| Crystal | System | Theory | Remark | Result |
|---|---|---|---|---|
| amorphous oxide of In and Ga in the atomic ratio 3:1 | O atom (bonded to 2 In and 1 Ga; 3.25 Å from the defect) at an O vacancy (charge 0; the missing O was bonded to 1 In and 2 Ga; nearest metals Ga at 1.6 Å, Ga at 1.9 Å, In at 2.0 Å, Ga at 3.2 Å and In at 3.2 Å) | LAK on r2SCAN geometries | such values missed their lab check; a learned potential made the glass | ¹⁷O NMR quadrupolar coupling parameter C_Q 3.88 MHz |
| the reaction MoH2(cyclo[CCHCHCHCH])(Cp)* → MoH2(Cp)* + cyclo[CCHCHCHCH]* on Mo(111) | - | rev-vdW-DF2 | - | r(Mo···C) of the scissile bond in the transition structure 2.37 Å; magnitude of the TS imaginary frequency with the slab atoms held fixed 86 1/cm; net charge on the adsorbate at the saddle point (Bader partitioning) -1.72 e; zero-point energy correction to the forward activation energy 0.02 eV |